DFT-r2SCAN gives 6H-perovskite Ba3BiIr2O9 a bulk modulus of 123 GPa. r2SCAN+rVV10 predicts that monoclinic K$_{2}$Cu$_{2}$PaTe$_{4}$ (C2/m, #12) has a mean electron effective mass of 1.10 electron masses. r2SCAN+rVV10 gives orthorhombic BaBi$_{2}$CuS$_{4}$ (Cmcm, #63) a colour CIELAB (L*) of 71, a colour CIELAB (a*) of -1, a colour CIELAB (b*) of -6 and a colour CIELAB (C*) of 6. DFT-r2SCAN gives trigonal BaNb$_{2}$O$_{6}$ (P-31m, #162) an electron density of states mass of 8.1 m_e, an effective density of conduction states at 300 K of 5.8e+20 per cm³, a distance to the next conduction band of 0.25 eV, a hole mass of 1.3 m_e, a hole density of states mass of 1.2 m_e and an effective density of valence states at 300 K of 3.3e+19 per cm³. r2SCAN shifted to the HSE06 gap predicts that triclinic Mg$_{2}$B$_{2}$O$_{5}$ has an onset of direct absorption at 1 per μm of 7.46 eV, a calculated onset above band gap of 0.28 eV, an onset of direct absorption at 10 per μm of 8.80 eV, a direct absorption at 589 nm of 0.00 per μm and an efficiency of an ideal solar cell 0.5 μm thick by direct absorption of 0.0 %. DFT-r2SCAN predicts that orthorhombic Mg$_{3}$Pt$_{2}$Cu (Cmmm, #65) has a states at the Fermi level of 0.31 per eV per atom. DFT-r2SCAN predicts that tetragonal La$_{2}$Ni$_{4}$IrSn$_{3}$ (P-4m2, #115) has a states at the Fermi level per eV per atom of its element (La 5d) of 0.64, a states at the Fermi level per eV per atom of its element (La 4f) of 0.080, a states at the Fermi level per eV per atom of its element (Ni 3d) of 0.84, a states at the Fermi level per eV per atom of its element (Ir 5d) of 1.45, a states at the Fermi level per eV per atom of its element (Sn 5s) of 0.054 and a states at the Fermi level per eV per atom of its element (Sn 5p) of 0.44. DFT-r2SCAN gives tetragonal La$_{2}$AgAu$_{2}$ (P4/mbm, #127) an absorption of a small sphere in water (400 to 700 nm) of 30 μm²/μm³ and an absorption of a small sphere in water (700 to 1350 nm) of 6.3 μm²/μm³. r2SCAN shifted to the HSE06 gap gives monoclinic Pm$_{2}$MgTiO$_{6}$ (P2$_{1}$/c, #14) a refractive index at 589 nm (at 22° from c) of 2.10, a refractive index at 589 nm (along b) of 2.13 and a refractive index at 589 nm (at 13° from a) of 2.14. DFT-r2SCAN gives Ti4AsN3 (P63/mmc) a field gradient Vzz (As) of -8.44 ×10²¹ V/m², a field gradient's asymmetry (As) of 0.00, a quadrupole coupling size (As) of 63.5 MHz and a highest NQR line (As) of 31.7 MHz. DFT-r2SCAN predicts that orthorhombic SrPdGa$_{2}$Si (Imm2, #44) has a shear modulus of 39.4 GPa, a Young's modulus of 102 GPa, a Poisson ratio of 0.29, a density of 6.20 g/cm³, a hydrostatic bulk modulus of 80.5 GPa and a universal anisotropy index of 0.10. r2SCAN+rVV10 predicts that monoclinic CaPb$_{2}$SnBr$_{8}$ (P2/m, #10) has a distance to the next valence band of 0.82 eV. DFT-r2SCAN gives orthorhombic Y$_{6}$IrIn$_{2}$ (Amm2, #38) a states at the Fermi level of 0.86 per eV per atom. DFT-r2SCAN gives CaHf2Pd3 (P4/mmm) a permittivity at 633 nm (ε1) of -3.1 and a permittivity at 633 nm (ε2) of 11. DFT-r2SCAN gives orthorhombic Pd$_{4}$SnSb$_{3}$ (Imm2, #44) an elastic constant (C44) of 52.5 GPa, an elastic constant (C55) of 20.3 GPa and an elastic constant (C66) of 51.5 GPa. r2SCAN+rVV10 gives monoclinic La$_{3}$AsS$_{5}$Br$_{2}$ (Cc, #9) an electron density of states mass of 2.0 m_e, an effective density of conduction states at 300 K of 7.2e+19 per cm³, a distance to the next conduction band of 0.21 eV, a hole mass of 1.3 m_e, a hole density of states mass of 1.6 m_e and an effective density of valence states at 300 K of 5.2e+19 per cm³. r2SCAN+rVV10 predicts that orthorhombic Rb$_{2}$MgSe$_{2}$ (Ibam, #72) has a formation energy of -1.46 eV per atom. DFT-r2SCAN predicts that NaLi2Sc3S6 (C2/m) has a mean electron effective mass of 0.67 electron masses. DFT-r2SCAN gives NiAu2Zn5 (I4/mmm) an interband ε2 (0.5 eV) of 56, an interband ε2 (0.75 eV) of 52, an interband ε2 (1 eV) of 44, an interband ε2 (1.25 eV) of 22, an interband ε2 (1.5 eV) of 12 and an interband ε2 (2 eV) of 14. r2SCAN+rVV10 shifted to the HSE06 gap gives monoclinic Rb$_{2}$TlGe$_{2}$Cl$_{7}$ (C2/m, #12) a refractive index at 589 nm (perpendicular to the ab plane) of 2.13, a refractive index at 589 nm (along a) of 2.37 and a refractive index at 589 nm (along b) of 2.42. DFT-r2SCAN predicts that Sc3Ni2In4 (P-6) has a states at the Fermi level of 0.26 per eV per atom. DFT-r2SCAN gives Sr2Au8Bi (C2/m) a plasma frequency of 4.09 eV, a rms Fermi velocity of 6.77 ×10⁵ m/s, a resistivity times mean free path of 21.8 ×10⁻¹⁶ Ω m², a lowest plasma frequency of 3.60 eV, a highest plasma frequency of 4.60 eV and a resistivity times mean free path along best axis of 17.5 ×10⁻¹⁶ Ω m². DFT-r2SCAN gives monoclinic FeCuP$_{6}$ (C2/m, #12) a unscreened plasma energy of free electrons of 2.13 eV, a least unscreened plasma energy over polarisations of 1.57 eV, a sunlight absorbed by an opaque piece of 53 %, a daylight through a 10 nm film of 25 %, a width of hyperbolic range of 0.00 eV and a mean interband ε2 from 800 to 2500 nm of 19. r2SCAN+U shifted to the HSE06 gap gives monoclinic KTaVO$_{5}$ (C2/c, #15) a calculated onset above band gap of 0.12 eV, an onset of direct absorption at 10 per μm of 2.56 eV, a direct absorption at 589 nm of 0.00 per μm and an efficiency of an ideal solar cell 0.5 μm thick by direct absorption of 13.4 %.